Calculated properties

Ta-Pd compound Ta₃Pd in Cmmm, #65 | EAM (force field) (remark: doubtful: it relaxed to a cell whose proportions differ from the given one's by over 8%) | bulk modulus 176 GPa